Simulation summary

When Gd5As2O10I in C2/m is calculated with r²SCAN, the electron effective mass along b is 1.6 m_0, the m_e* at 13° from the ab-plane normal is 2.1 m_0 and the m_e* at 13° from a is 8.4 m_0.
When V2OF5 in Pc is calculated with r²SCAN+U, the effective electron mass along c* is 4.7 m_0, the electron effective mass along b is 16 m_0 and the a-axis electron effective mass is 25 m_0.
We ran r²SCAN on CsK(BH4)2 in R-3m and found that its electron effective mass in the ab plane is 0.62 m_0 and its electron effective mass m_e* along the c direction is 0.68 m_0.
We ran r²SCAN+rVV10 on HgSnSe in R3m and found that its electron effective mass in the ab plane is 0.50 m_0 and its electron effective mass m_e* along the c direction is 0.47 m_0.
We ran r²SCAN+rVV10 on Cs3As2Cl9 in P-3m1 and found that its electron effective mass in the ab plane is 0.62 m_0 and its electron effective mass m_e* along the c direction is 0.58 m_0.
We ran r²SCAN on MgMn2S4 in Imma and found that its a-axis electron effective mass is 0.49 m_0, its electron effective mass along b is 0.94 m_0 and its electron effective mass m_e* along the c direction is 1.9 m_0.
We ran r²SCAN+rVV10 on C3H6KO7P in P212121 and found that its electron effective mass along b is 20 m_0 and its electron effective mass m_e* along the c direction is 21 m_0.
When NaTiSnCl6 in C2/c is calculated with r²SCAN+U+rVV10, the effective mass of electrons at an angle of 12° to the normal of the (100) plane is 6.3 m_0, the m_e* (12° from [001]) is 23 m_0 and the electron effective mass along b is 42 m_0.
When Ba2B5O9Cl in Pnn2 is calculated with r²SCAN, the electron effective mass along b is 0.70 m_0, the electron effective mass m_e* along the c direction is 0.80 m_0 and the a-axis electron effective mass is 0.85 m_0.
We ran r²SCAN on MgPt(BO3)2 in R-3 and found that its electron effective mass in the ab plane is 2.9 m_0 and its electron effective mass m_e* along the c direction is 6.2 m_0.
When Mg2AuInSe4 in I-42m is calculated with r²SCAN+rVV10, the electron effective mass in the ab plane is 0.13 m_0 and the electron effective mass m_e* along the c direction is 0.16 m_0.
When MgReF6 in R-3 is calculated with r²SCAN, the electron effective mass in the ab plane is 34 m_0.
We ran r²SCAN+rVV10 on Rb2Th(SH)2S2 in C2/m and found that its electron effective mass m_e* along the c direction is 0.62 m_0, its electron effective mass along b is 0.73 m_0 and its electron effective mass perpendicular to the bc plane is 26 m_0.
When Ba2GdCu5S6 in C2/m is calculated with r²SCAN, the electron effective mass along b is 0.41 m_0, the a-axis electron effective mass is 0.84 m_0 and the effective electron mass along c* is 15 m_0.
When CsAuTe in Pmma is calculated with r²SCAN+rVV10, the a-axis electron effective mass is 0.18 m_0, the electron effective mass along b is 0.62 m_0 and the electron effective mass m_e* along the c direction is 0.79 m_0.
We ran r²SCAN on K4MgZnSn2 in C2/m and found that its effective electron mass along c* is 0.30 m_0, its electron effective mass along b is 0.86 m_0 and its a-axis electron effective mass is 1.7 m_0.
We ran r²SCAN+rVV10 on Ba2SiSe4 in P21/c and found that its effective mass of electrons at an angle of 4° to the normal of the (100) plane is 0.74 m_0, its electron effective mass along b is 0.85 m_0 and its m_e* (4° from [001]) is 1.6 m_0.
We ran r²SCAN on HfTiO4 in P1 and found that its effective mass of electrons at an angle of 5° to the normal of the (100) plane is 2.8 m_0 and its electron effective mass at 5° from the b axis is 36 m_0.
We ran r²SCAN on Zn3BeS4 in I-42m and found that its electron effective mass in the ab plane is 0.24 m_0 and its electron effective mass m_e* along the c direction is 0.27 m_0.
We ran r²SCAN on Cs3Au2O4 in C2 and found that its effective electron mass at 9° to the [10−1] direction is 4.5 m_0 and its effective electron mass at 25° to the [101] direction is 6.3 m_0.
We ran r²SCAN+U on Ba2AgNi3F12 in C2/m and found that its a-axis electron effective mass is 5.9 m_0 and its electron effective mass along b is 20 m_0.
We ran r²SCAN on Ca8Sb4H2O in I4/mmm and found that its electron effective mass in the ab plane is 0.74 m_0 and its electron effective mass m_e* along the c direction is 1.3 m_0.
We ran r²SCAN+rVV10 on C8H20Cl3NPd in C2/m and found that its electron effective mass m_e* along the c direction is 7.4 m_0.
We ran r²SCAN+rVV10 on Sr2GaAsSe5 in Cmc21 and found that its a-axis electron effective mass is 0.17 m_0, its electron effective mass m_e* along the c direction is 1.2 m_0 and its electron effective mass along b is 2.2 m_0.